Calculated properties

We ran PBE on monoclinic Zn3P2O8 (C2/c, monoclinic) (+0.8% uniaxial strain along [010]) and found that its longest Zn–X distance (X = first-shell neighbor) is 2.034 angstrom and its ⟨ε_⊥⟩ is -0.334 %.
When monoclinic MgZn4O5 (C2/m, monoclinic) (-1.5% biaxial strain in the (001) plane) is calculated with r2SCAN, the longest Zn–X distance (X = first-shell neighbor) is 2.169 angstrom and the strain perpendicular to the (001) plane is 1.500 %.
We ran PBE on monoclinic zinc metasilicate (C2/m, monoclinic) (-1.6% biaxial strain in the (010) plane) and found that its longest Zn–X distance (X = first-shell neighbor) is 1.996 angstrom and its strain perpendicular to the (010) plane is 0.909 %.
When orthorhombic CdZn2O3 (Imm2, orthorhombic) is calculated with PBE, the longest Zn–X distance (X = first-shell neighbor) is 2.017 angstrom.
We ran PBEsol on orthorhombic MgZnSnO4 (Imma, orthorhombic) and found that its longest Zn–X distance (X = first-shell neighbor) is 2.178 angstrom.
When monoclinic Cd5ZnSSe5 (Cm, monoclinic) (-1.2% uniaxial strain along [010]) is calculated with r2SCAN, the longest Zn–X distance (X = first-shell neighbor) is 2.507 angstrom and the ⟨ε_⊥⟩ is 0.412 %.
We ran PBEsol on monoclinic Mg2CdZnS4 (Pm, monoclinic) (+0.75% biaxial strain in the (010) plane) and found that its longest Zn–X distance (X = first-shell neighbor) is 2.374 angstrom and its strain perpendicular to the (010) plane is -0.685 %.
When orthorhombic CdZnSSe (Pmm2, orthorhombic) is calculated with PBEsol, the longest Zn–X distance (X = first-shell neighbor) is 2.443 angstrom.
When monoclinic MgZn5O6 (Cm, monoclinic) (+0.8% biaxial strain in the (001) plane) is calculated with PBE, the longest Zn–X distance (X = first-shell neighbor) is 2.021 angstrom and the strain perpendicular to the (001) plane is -0.764 %.
When Mg2ZnHgSTe3 (Pmm2) (+1% biaxial strain in the (001) plane) is calculated with r2SCAN, the longest Zn–X distance (X = first-shell neighbor) is 2.638 angstrom and the strain perpendicular to the (001) plane is -1.398 %.
When MgZn3O4 (Cm) (-2.4% biaxial strain in the (100) plane) is calculated with PBEsol, the longest Zn–X distance (X = first-shell neighbor) is 1.970 angstrom and the strain perpendicular to the (100) plane is 2.403 %.
We ran PBEsol on orthorhombic zinc chloride and found that its longest Zn–X distance (X = first-shell neighbor) is 2.272 angstrom.
When monoclinic zinc metavanadate (C2, monoclinic) (+2.25% biaxial strain in the (001) plane, other dimensions held) is calculated with PBEsol (remark: doubtful), the longest Zn–X distance (X = first-shell neighbor) is 1.959 angstrom.
We ran PBE on ZnCdBi4O12 (Pm) (+1.6% biaxial strain in the (100) plane) and found that its longest Zn–X distance (X = first-shell neighbor) is 2.272 angstrom and its strain perpendicular to the (100) plane is -1.258 %.
When monoclinic Cd5ZnS5Se (P2, monoclinic) (+3% uniaxial strain along [001]) is calculated with r2SCAN, the longest Zn–X distance (X = first-shell neighbor) is 2.362 angstrom and the ⟨ε_⊥⟩ is -1.178 %.
When Mg6ZnO7 (C2/m) (+0.5% biaxial strain in the (100) plane) is calculated with PBEsol, the longest Zn–X distance (X = first-shell neighbor) is 2.140 angstrom and the strain perpendicular to the (100) plane is -0.227 %.